First-principles data

LAK on r²SCAN geometries gives an O atom (bonded to 3 Ga; 3.09 Å from the defect) at an O vacancy (charge 0; the missing O was bonded to 2 In and 2 Ga; nearest metals Ga at 1.6 Å, Ga at 1.7 Å, In at 2.6 Å, In at 2.8 Å and Ga at 3.4 Å) in a-InGaO (In:Ga = 2:1) (remark: such values missed their lab check; a learned potential made the glass; includes a lasting rearrangement of the glass) a quadrupole coupling C_Q of ¹⁷O of 6.20 MHz.
LAK on r²SCAN geometries predicts that an O atom (bonded to 1 Ga and 3 Zn; to 3 Zn without the defect; 3.10 Å from the defect) at an O vacancy holding two H (charge +2; as one H on metal and a hydroxyl; the missing O was bonded to 2 Ga and 1 Zn; nearest metals Zn at 1.7 Å, Ga at 1.8 Å, Ga at 3.0 Å, Ga at 3.1 Å and Ga at 3.6 Å) in a-GaZnO (Ga:Zn = 1:1) (remark: such values missed their lab check; a learned potential made the glass; includes a lasting rearrangement of the glass) has a quadrupole coupling C_Q of ¹⁷O of -2.39 MHz.
HSE06 on r²SCAN geometries gives an O atom (bonded to 3 Ga; 3.54 Å from the defect) at an O vacancy (charge +2; the missing O was bonded to 3 Ga; nearest metals Ga at 1.8 Å, Ga at 1.9 Å, Ga at 3.3 Å, Ga at 3.5 Å and Ga at 3.6 Å) in amorphous In-Ga oxide (In:Ga = 1:5) (remark: such values missed their lab check; a learned potential made the glass; includes a lasting rearrangement of the glass) a quadrupole coupling C_Q of ¹⁷O of 5.19 MHz.
r²SCAN predicts that an O atom (bonded to 1 In, 1 Ga and 1 Zn; 3.24 Å from the defect) at interstitial H (charge -1; as a hydroxyl; nearest metals Zn at 2.6 Å, Zn at 2.7 Å, Zn at 2.9 Å, Ga at 3.0 Å and In at 3.2 Å) in amorphous multicomponent oxide with In, Ga and Zn cations in a mole ratio of 1:3:6 (remark: such values missed their lab check; a learned potential made the glass; it may ionize in a larger cell; metals trap two of the electrons, and in HSE06 such forms are almost never as stable as charge +1) has a quadrupole coupling C_Q of ¹⁷O of 5.14 MHz and a field-gradient asymmetry η of 0.19.
HSE06 on r²SCAN geometries predicts that an O atom (bonded to 2 In and 1 Ga; 1.92 Å from the defect) at an O vacancy (charge +2; the missing O was bonded to 3 In and 1 Ga; nearest metals Ga at 2.0 Å, In at 2.3 Å, In at 2.4 Å, In at 2.9 Å and In at 3.5 Å) in amorphous multicomponent oxide with In, Ga and Zn cations in a mole ratio of 10:1:1 (remark: such values missed their lab check; a learned potential made the glass; includes a lasting rearrangement of the glass) has a quadrupole coupling C_Q of ¹⁷O of 6.22 MHz.
r²SCAN gives an O atom (neighbours Ga at 1.84 Å (which has 4 O), Ga at 1.87 Å (4 O), Ga at 1.88 Å (5 O); 1.93 Å from the defect) at an O vacancy (charge +2; the missing O was bonded to 3 Ga; nearest metals Ga at 2.0 Å, Ga at 2.1 Å, Ga at 2.7 Å, Ga at 2.9 Å and Ga at 3.3 Å) in a-GaZnO (Ga:Zn = 5:1) (remark: such values missed their lab check; a learned potential made the glass; includes a lasting rearrangement of the glass) a quadrupole coupling C_Q of ¹⁷O of 5.28 MHz and a field-gradient asymmetry η of 0.51.
HSE06 on r²SCAN geometries predicts that an O atom (bonded to 1 Ga and 2 Zn; 3.84 Å from the defect) at an O vacancy (charge 0; the missing O was bonded to 2 Ga and 1 Zn; nearest metals Ga at 1.6 Å, Ga at 1.7 Å, Zn at 2.7 Å, Ga at 3.4 Å and Zn at 3.5 Å) in amorphous In-Ga-Zn oxide (In:Ga:Zn = 2:3:1) (remark: such values missed their lab check; a learned potential made the glass) has a quadrupole coupling C_Q of ¹⁷O of 4.63 MHz.
r²SCAN predicts that an O atom (bonded to 3 In; 3.99 Å from the defect) at an O vacancy holding two H (charge +2; as one H on metal and a hydroxyl; the missing O was bonded to 2 Ga and 1 Zn; nearest metals Ga at 1.8 Å, Ga at 1.9 Å, Zn at 2.6 Å, Ga at 2.9 Å and Ga at 3.7 Å) in amorphous multicomponent oxide with In, Ga and Zn cations in a mole ratio of 1:4:1 (remark: such values missed their lab check; a learned potential made the glass) has a quadrupole coupling C_Q of ¹⁷O of 4.72 MHz and a field-gradient asymmetry η of 0.79.